DFT results

When a (112)-oriented surface of Ca<sub>5</sub>Ge<sub>3</sub> (space group #140) is calculated with r2SCAN meta-GGA (remark: on (112), next to Ca and Ge), the dissociation barrier of adsorbed H<sub>2</sub> (r2SCAN) is 0.03 eV, the r²SCAN co-adsorption energy of adjacent H<sub>2</sub> fragments is -0.86 eV and the transition-state energy E<sub>TS</sub> for dissociative adsorption of H<sub>2</sub> (r²SCAN) is -0.11 eV.
We ran DFT (PBEsol) on SrBiVO<sub>5</sub> (space group #2) and found that its calculated E<sub>gap</sub> is 2.80 eV.
We ran r2SCAN meta-GGA on Y<sub>5</sub>Ni<sub>6</sub> (space group #65) and found that its formation energy per atom is -0.37 eV atom⁻¹.
When a (10-14)-oriented surface of ordered KBr<sub>0.5</sub>Cl<sub>0.5</sub> (space group #166) is calculated with r2SCAN+rVV10, the ionization potential is 6.17 eV.